First-principles data

Q: What does r²SCAN+rVV10 give for P42/nmc-phase ZrO2 whose cation sites are 12.5% La and whose O sites are 3.12% vacant, the vacancies compensating the dopant (epitaxial constraint: polar phase (111), biaxial strain -2%, orientation of lowest energy for this phase, 1 SQS, Zr28La4O62) (remark: the tetragonal cell is distorted, and is tetragonal only on average)?
A: The average Bader charge of La is 2.14 e, the average Bader charge of Zr is 2.69 e and the average Bader charge of O is -1.35 e.

Q: What does r²SCAN+rVV10 give for HfO2:La (6.25 cat%) in the monoclinic P21/c phase with compensating V_O on 1.56% of sites (epitaxial constraint: polar phase (001), biaxial strain -3%, orientation of lowest energy for this phase, 1 SQS, Hf30La2O63)?
A: The average Bader charge of La is 2.12 e, the average Bader charge of Hf is 2.70 e and the average Bader charge of O is -1.36 e.